Simulation summary

Ba2ZnSb2 (space group No. 72), temperature: 300 by Boltzmann equation in PET-MAD, on a structure that the potential relaxed and DFT didn't -> mean lattice thermal conductivity at 300 K by the Boltzmann equation in a learned potential 1.15 W/(m K), lattice thermal conductivity in its best direction at 300 K by the Boltzmann equation in a learned potential 1.43 W/(m K), lattice thermal conductivity in its worst direction at 300 K by the Boltzmann equation in a learned potential 0.87 W/(m K), ratio of the best direction's lattice thermal conductivity to the worst's at 300 K by the Boltzmann equation in a learned potential 1.65, mean lattice thermal conductivity with one isotope of each element at 300 K by the Boltzmann equation in a learned potential 1.15 W/(m K), mean width of the phonons, as a share of their frequency, at 300 K by the Boltzmann equation in a learned potential 2.3 %
SbPSe3 (space group No. 11) by DFT (r2SCAN) -> formation energy -0.10 eV per atom